Computed values

Compound & Space group & Functional & Remark & Formation energy from the elements [eV atom⁻¹] \\
\hline
Sn2H2Cl4 & P21/c & PET-MAD-S 1.6 (machine-learned potential) & doubtful: it includes the strain energy of another functional's geometry & -0.6 \\